First-principles data

According to PET-OMAD-S (machine-learned potential), In<sub>2</sub>Ga<sub>5</sub>Sb<sub>7</sub> in I-4m2 (remark: without LO-TO splitting) has a highest zone-center phonon of 213 cm⁻¹.
According to PET-MAD-S 1.6 (machine-learned potential), InGaAsSb in R3m (remark: without LO-TO splitting) has a highest zone-center phonon of 247 cm⁻¹.
According to DFT-PBEsol, CsRbCaH<sub>4</sub> in I4mm (applied [100]–[001] shear of +3%) (remark: without LO-TO splitting) has a highest zone-center phonon of 1116 cm⁻¹.
According to hybrid DFT (HSE06), In<sub>2</sub>GaAlS<sub>4</sub> in I-4 (remark: without LO-TO splitting) has a highest zone-center phonon of 441 cm⁻¹.
According to DFT (r2SCAN), KAgSe in P4/nmm (+5.4% shear strain between [001] and [110]) (remark: without LO-TO splitting) has a highest zone-center phonon of 149 cm⁻¹.
At the DFT-PBEsol level, In2PAs in R-3m (remark: without LO-TO splitting) shows a highest zone-center phonon of 356 cm⁻¹.
According to PET-OMat-S (machine-learned potential), TaPd<sub>2</sub>Ni in P4/mmm (-2.4% (001) biaxial strain) (remark: without LO-TO splitting) has a highest zone-center phonon of 231 cm⁻¹.
At the hybrid DFT (HSE06) level, ScCu<sub>4</sub>Al in F-43m (remark: without LO-TO splitting) shows a highest zone-center phonon of 325 cm⁻¹.